compound & symmetry & method & result \\
\hline
CdHg5S4Te2 & P3m1 & SOGGA & volume 27.8 Å³/atom \\
Ti2ZnGa & I4/mmm & DFT (PBEsol) & formation energy -0.40 eV/atom \\
AgP3O6 & P2/m & DFT (PBEsol) & lowest optical phonon at the zone centre (negative if imaginary) -289.9 cm⁻¹ \\
BaPb2SnTe4 & P4/mmm & DD-RSH-CAM & computed band gap 0.79 eV \\